Formula, Symmetry, observed, Method, Remark, Result
MgCuGe, "P4/nmm, No. 129", -, r2SCAN meta-GGA, -, per-atom electron population of the occupied Cu(3d) states 9.7; normalized first moment of the occupied Cu 3d projected density of states about EF -3.52 eV; per-atom electron population of the occupied Ge(4s) states 1.7; normalized first moment of the occupied Ge 4s projected density of states about EF -8.77 eV; per-atom electron population of the occupied Ge(4p) states 3.9; normalized first moment of the occupied Ge 4p projected density of states about EF -2.99 eV
YTiO3Br, "C2/m, No. 12", -, r2SCAN meta-GGA, -, nearest-neighbour Ti–O distance 1.85 Å; nearest-neighbour Y–O distance 2.16 Å; nearest-neighbour Y–Br distance 3.02 Å
Sm2NiSnO6, "P21/c, No. 14", -, r2SCAN+U, -, principal EFG component Vzz at the Ni site 0.84 ×10²¹ V/m²; (Vxx − Vyy)/Vzz at the Ni site 0.32; Ni quadrupolar coupling magnitude 3.30 MHz; highest Ni NQR frequency 1.68 MHz; principal EFG component Vzz at the Sn site -2.30 ×10²¹ V/m²; (Vxx − Vyy)/Vzz at the Sn site 0.75
Ca4HfN4, "P-1, No. 2", -, r2SCAN meta-GGA, -, density-of-states mass of conduction electrons 0.44 m_e; effective density of states at the conduction band edge at 300 K 7.3e+18 cm^-3; spacing of the two lowest CBs 0.74 eV; hole effective mass 2.7 m_e; effective hole mass for density of states calculations 3.1 m_e; Nv at 300 K 1.4e+20 cm^-3
Bi3Te2Se, P-3m1, -, r2SCAN+rVV10, -, CIE 1976 lightness 83; CIELAB a* -2; b* -5; C*ab 5
V4PtGa, "Cmc21, No. 36", -, r2SCAN meta-GGA, -, "resistivity × MFP, worst axis 48.5 ×10⁻¹⁶ Ω m²"
MgNi2(PO4)2, C2/c, -, r2SCAN+U, -, per-atom electron population of the occupied Ni(3d) states 8.2; occupied Ni 3d band center relative to the valence band maximum -2.66 eV; per-atom electron population of the occupied P(3p) states 1.0; occupied P 3p band center relative to the valence band maximum -5.49 eV; per-atom electron population of the occupied O(2p) states 5.1; occupied O 2p band center relative to the valence band maximum -3.28 eV
TlI, Fm-3m, TlI (Cmcm): bulk modulus = 17.1 GPa, r2SCAN+rVV10, -, K0 18 GPa
NaSmTe2, R-3m, -, r2SCAN+rVV10, -, per-atom electron population of the occupied Sm(5d) states 1.9; per-atom electron population of the occupied Te(5s) states 1.7; occupied Te 5s band center relative to the valence band maximum -10.17 eV; per-atom electron population of the occupied Te(5p) states 4.8; occupied Te 5p band center relative to the valence band maximum -1.73 eV
La2AgZn3Ga4, "P-4m2, No. 115", -, r2SCAN meta-GGA, -, ε2 at 0.5 eV excluding the intraband (Drude) term 53; ε2 at 0.75 eV excluding the intraband (Drude) term 38; ε2 at 1 eV excluding the intraband (Drude) term 28; ε2 at 1.25 eV excluding the intraband (Drude) term 22; ε2 at 1.5 eV excluding the intraband (Drude) term 25; ε2 at 2 eV excluding the intraband (Drude) term 23
Sr2Pb2EuCu3O8, "P4/mmm, No. 123", -, r2SCAN meta-GGA, -, dE_g/dP -3.9 meV/GPa; calculated band-gap deformation potential dE_g/d ln V 0.43 eV; logarithmic volume derivative of the magnetic moment 0.12; bulk modulus −V(∂P/∂V) 111 GPa
Cs2AgScCl6, "Fm-3m, No. 225", -, r2SCAN+rVV10, -, conduction-band effective mass 10.00 m_e
CaMgPtGa2, "Imm2, No. 44", -, r2SCAN meta-GGA, -, R at λ = 450 nm 54 %; R at λ = 550 nm 62 %; R at λ = 633 nm 64 %; R at λ = 650 nm 63 %
SrAuIn, Pnma, -, r2SCAN meta-GGA, -, volume-normalised absorption cross-section of a small spherical particle in water over 400–700 nm 19 μm²/μm³; volume-normalised absorption cross-section of a small spherical particle in water over 700–1350 nm 6.3 μm²/μm³
PtRh3Te8, "C2/m, No. 12", -, r2SCAN+rVV10, -, ε2 at 3 eV excluding the intraband (Drude) term 12; ε2 at 5 eV excluding the intraband (Drude) term 5.5
SrLaTeSe, R3m, -, r2SCAN+rVV10, -, bare conduction-electron plasma energy Ep 3.39 eV; smallest eigenvalue of the unscreened plasma frequency tensor 3.06 eV; lowest-energy plasmon 1.43 eV; transparency bandwidth above the plasmon resonance 0.00 eV; absorptance averaged over the solar spectrum in the opaque limit 67 %; visible transmittance T_vis at a film thickness of 10 nm 81 %
MoIrZn2, P4mm, -, r2SCAN meta-GGA, -, ε2 at 0.5 eV excluding the intraband (Drude) term 14; ε2 at 0.75 eV excluding the intraband (Drude) term 11; ε2 at 1 eV excluding the intraband (Drude) term 14; ε2 at 1.25 eV excluding the intraband (Drude) term 14; ε2 at 1.5 eV excluding the intraband (Drude) term 18; ε2 at 2 eV excluding the intraband (Drude) term 27
Rb3LiHg2F9, "P-3m1, No. 164", -, r2SCAN meta-GGA, -, Bader partial charge averaged over Rb sites 0.91 e; Bader partial charge averaged over Li sites 0.93 e; Bader partial charge averaged over Hg sites 1.42 e; Bader partial charge averaged over F sites -0.72 e
TlAm2I6, "P-31m, No. 162", -, r2SCAN+rVV10, -, μ_Am 6.36 Bohr magnetons; μ_I -0.04 Bohr magnetons
Ca3EuCl4F4, P4mm, -, r2SCAN meta-GGA, -, separation of the two highest valence bands in the VBM spin channel 0.00 eV
Mg3RhSn3, P63/mmc, -, r2SCAN meta-GGA, "metallic, and in good metals electrons carry most of the heat", ratio of bulk modulus to shear modulus 2.34; longitudinal speed of sound 3.98 km s⁻¹; shear-wave speed cs 2.08 km s⁻¹; vm 2.33 km s⁻¹; characteristic Debye temperature Θ 250 K; glass limit of κ_lat 0.59 W/(m·K)
Rh(SO4)F, "P-1, No. 2", -, r2SCAN meta-GGA, -, density-of-states mass of conduction electrons 5.7 m_e; effective density of states at the conduction band edge at 300 K 3.4e+20 cm^-3; spacing of the two lowest CBs 0.17 eV; hole effective mass 4.2 m_e; effective hole mass for density of states calculations 6.5 m_e; Nv at 300 K 4.1e+20 cm^-3
MnFeSn, "Cmcm, No. 63", -, r2SCAN meta-GGA, -, V/N 16.0 Å^3/atom
CuNiI4, "C2, No. 5", -, HSE06 hybrid DFT, -, size of the largest magnetic moment inside any nickel atomic sphere 1.57 Bohr magnetons; size of the largest magnetic moment inside any copper atomic sphere 0.42 Bohr magnetons; size of the largest magnetic moment inside any iodine atomic sphere 0.12 Bohr magnetons
Fr2HgCl4, I4/mmm, -, r2SCAN+rVV10, -, V/N 35.0 Å^3/atom
La3CrS6, "Pnnm, No. 58", -, r2SCAN meta-GGA, -, calculated direct band gap 0.77 eV
CaAg4Br8, "R-3m, No. 166", -, r2SCAN+rVV10, -, formation energy from the elements -0.76 eV per atom
V12MoSi3, "Pmmm, No. 47", -, r2SCAN meta-GGA, -, K0 206 GPa
Sc3Bi2Te, "Fddd, No. 70", -, r2SCAN+rVV10, -, nearest-neighbour Sc–Bi distance 2.96 Å; nearest-neighbour Sc–Te distance 2.98 Å
BaCaAg2As2, P-3m1, -, r2SCAN+rVV10, -, K0 58 GPa
Y2SnAt2, R-3m, -, r2SCAN+rVV10, -, conduction-band effective mass 0.37 m_e
FrTa(PO4)2, C2/m, -, r2SCAN shifted to the HSE06 gap, -, n(0) 1.67; high-frequency dielectric constant 2.80; refractive index n (λ = 589 nm) 1.70; static electronic birefringence 0.018; birefringence at 589 nm 0.020; Abbe number Vd 38